Computed values

Q: What does r2SCAN+U give for Co1 F6 Zn1 (P3̄1c)?
A: The average spin moment per Co atom including induced moments is 1 μ_B.

Task: estimate the DFT (r2SCAN) result for manganese selenophosphate (MnPSe₃) (C2/m).
Answer: average spin moment per Mn atom including induced moments 4.93 μ_B

Task: estimate the r2SCAN+U result for Al1 Fe3 Li4 O8 (R3̄m).
Answer: average spin moment per Fe atom including induced moments 5 μ_B

Task: estimate the r2SCAN+U result for Eu1 H1 I1 O1 (C2/m).
Answer: average spin moment per Eu atom including induced moments 6.98 μ_B

Task: estimate the r2SCAN+U result for Eu1 K2 Se5 Si1 (P2₁/c).
Answer: average spin moment per Eu atom including induced moments 6.97 μ_B

Q: What does r2SCAN+U+rVV10 give for Br2 Cl2 Cu1 Fe1 (P1)?
A: The average spin moment per Fe atom including induced moments is 5 μ_B.

Q: What does r2SCAN+rVV10 give for K1 Mn1 Na2 S4 (I4̄2m)?
A: The average spin moment per Mn atom including induced moments is 2 μ_B.

Q: What does DFT (r2SCAN) give for K3 Mn1 S3 (P2₁/c)?
A: The average spin moment per Mn atom including induced moments is 3.84 μ_B.

Task: estimate the r2SCAN+U result for Co1 F4 Rb1 (P1̄).
Answer: average spin moment per Co atom including induced moments 4 μ_B

Q: What does DFT (r2SCAN) give for Al1 Ni1 O6 Te1 (P4₂nm)?
A: The average spin moment per Ni atom including induced moments is 0.95 μ_B.

Q: What does r2SCAN+U+rVV10 give for sodium tetrachloroferrate(III) (NaFeCl₄) (P2₁2₁2₁)?
A: The average spin moment per Fe atom including induced moments is 5 μ_B.

Task: estimate the DFT (r2SCAN) result for Ir1 O6 Sb1 Sr1 (P3̄1c).
Answer: average spin moment per Ir atom including induced moments 2 μ_B

Task: estimate the DFT (r2SCAN) result for Hf3VP4 (P3m1) (remark: With all its spins parallel, the crystal lies 107 meV per spin above this order in r2SCAN, which is far more than in the model. So its spins don't follow the model, and none of these values can be relied on).
Answer: average spin moment per V atom including induced moments 1.63 μ_B

Q: What does DFT (r2SCAN) give for Al2 Ni3 V1 (P4/mmm)?
A: The average spin moment per V atom including induced moments is 2.3 μ_B.

Q: What does DFT (r2SCAN) give for Ba3 Na1 O6 Ru1 (R3̄c)?
A: The average spin moment per Ru atom including induced moments is 3 μ_B.

Q: What does DFT (r2SCAN) give for GdBiO3 (R-3)?
A: The average spin moment per Gd atom including induced moments is 7 μ_B.